First-principles data

Task: estimate the r²SCAN+U result for Cu3Ni(OH)6Br2 (R-3m).
Answer: ⟨q_Bader⟩(Cu) 1.22 e, ⟨q_Bader⟩(Ni) 1.35 e, ⟨q_Bader⟩(O) -1.20 e, ⟨q_Bader⟩(H) 0.59 e and ⟨q_Bader⟩(Br) -0.65 e

Q: What does DFT-r2SCAN give for HfZr3Cu2 (P4/mmm)?
A: The ħω_p is 3.59 eV, the root mean square (RMS) electron velocity on the Fermi surface is 3.36 ×10⁵ m/s, the resistivity–mean free path product (ρλ) is 13.9 ×10⁻¹⁶ Ω m², the minimum plasma frequency is 3.12 eV, the largest intraband plasma frequency is 3.80 eV and the ρλ product along the best axis is 12.0 ×10⁻¹⁶ Ω m².